CdZnO2 in P3m1, +1.5% biaxial strain in the (10-10) plane, other dimensions held
functional: revPBE+D3
computed minimum direct band gap: 0.163 eV

ordered Mg$_{0.25}$Cd$_{0.5}$Zn$_{0.25}$O in Pmmm, at 3 GPa
functional: r2SCAN
computed minimum direct band gap: 0.729 eV

ScKSTe in R3m
functional: PBE
computed minimum direct band gap: 1.311 eV

ordered Cd$_{0.25}$Zn$_{0.75}$S$_{0.25}$Se$_{0.75}$ in R3m, +2% uniaxial strain along [1-100], other dimensions held
functional: revTPSS
computed minimum direct band gap: 1.234 eV

tetragonal TiPbO$_3$, -2.25% uniaxial strain along [001]
functional: GLLB-SC
computed minimum direct band gap: 4.244 eV

ordered Sn$_{0.5}$Si$_{0.5}$O$_2$ in Cmmm, +3.6% shear strain between [100] and [001]
functional: PBE
computed minimum direct band gap: 1.778 eV

perovskite SnBaO$_3$, +1% uniaxial strain along [001]
functional: GLLB-SC
computed minimum direct band gap: 3.137 eV
experiment: unstrained SnBaO3 (Pm-3m): smallest direct gap 3.5 eV (single crystal, onset of direct absorption, approximate, ellipsometry)

ordered Na$_{0.8}$Li$_{0.2}$H in I4/mmm
functional: HSE06+D3(BJ)
computed minimum direct band gap: 4.921 eV

ordered Hf$_{0.5}$Ti$_{0.5}$O$_2$ in P$\bar{4}$m2, on the lattice of HfSnO4
functional: HSE06
computed minimum direct band gap: 3.768 eV

ordered Sn$_{0.75}$Si$_{0.25}$C in P$\bar{4}$3m
functional: HSE06
computed minimum direct band gap: 2.487 eV

Li$_2$ClF in P4/mmm
functional: PBE0@PBE
computed minimum direct band gap: 8.679 eV

YSc$_2$N$_3$ in P$\bar{3}$m1
functional: HSE06
remark: doubtful: the step to a band edge, which was taken from another method's bands, may not hold here
computed minimum direct band gap: 1.793 eV